Computed values

Within GGA-PBEsol, monoclinic NdH2O2Cl (P21/m, #11) is found to have a shortest distance between two atoms of 0.980 Å.
The (010) surface plane of orthorhombic V2Rh3 (Immm, #71) (5.4 Å film) was studied in GGA-PBEsol (remark: doubtful: the cells may differ in a second way, such as a distortion that only some of them made, so their differences needn't come from the stated change), where its shortest distance between two atoms equals 2.500 Å.
monoclinic Ga2SSeTe (Cc, #9) was studied in r²SCAN, where its shortest distance between two atoms equals 2.218 Å.
Within r²SCAN, V3WCr (C2/m) is found to have a shortest distance between two atoms of 2.534 Å.
monoclinic Ni7In3 (C2/m, #12) was studied in r²SCAN, where its shortest distance between two atoms equals 2.529 Å.
monoclinic K5H3F2 (C2/m, #12) was studied in r²SCAN, where its shortest distance between two atoms equals 2.687 Å.
orthorhombic WVO4 (Pmn21, #31) was studied in r²SCAN (remark: doubtful), where its shortest distance between two atoms equals 1.828 Å.
Within r²SCAN, InBiS2 (C2/m) is found to have a shortest distance between two atoms of 2.596 Å.
monoclinic Y4N2Te3 (C2/m, #12) was studied in r²SCAN, where its shortest distance between two atoms equals 2.149 Å.
Within r²SCAN, monoclinic ZrNbNiSi2 (C2/m, #12) is found to have a shortest distance between two atoms of 2.245 Å.
The (11-20) surface of Ba2NH (P-3m1) (5.8 Å film) was studied in HSE (remark: doubtful: two programs disagree under PBEsol), where its shortest distance between two atoms equals 2.353 Å.
monoclinic Au8Zn2Sn (C2/m, #12) was studied in GGA-PBEsol, where its shortest distance between two atoms equals 2.675 Å.
monoclinic InAl2P3 (Cc, #9) was studied in HSE, where its shortest distance between two atoms equals 2.358 Å.
Within r²SCAN, monoclinic cadmium diarsenide (P21/c, #14) is found to have a shortest distance between two atoms of 2.422 Å.
Within HSE, β-RbCrCl3 (C2/m, #12) (remark: not the ground state) is found to have a shortest distance between two atoms of 2.372 Å.
Within r²SCAN, monoclinic PdIn (C2/m, #12) is found to have a shortest distance between two atoms of 2.681 Å.